DFT results

| Compound | Symmetry | System | Theory | Result |
|---|---|---|---|---|
| Si$_3$GeSn$_2$ | P3m1 | ε$_{biax}$ = -0.75% in the (0001) plane | vdW-DF3-opt2 | atomic volume 25.2 Å³/atom |
| SrBaGe | F$\bar{4}$3m | - | M05-2X | calculated minimum direct band gap 2.241 eV |
| ordered Ba$_{0.5}$Sr$_{0.5}$Zn | P4/mmm | - | PET-MAD-S 1.6 (machine-learned potential) | G$_H$ 17.30 GPa; aggregate Young's modulus Y (VRH) 42.62 GPa; elastic stiffness c11 44.55 GPa; elastic stiffness c12 14.54 GPa; elastic stiffness c13 18.96 GPa; elastic stiffness c33 44.75 GPa |
| ZnRhIrV | Imm2 | - | MACE-MPA-0 (machine-learned potential) | atomic volume 13.8 Å³/atom |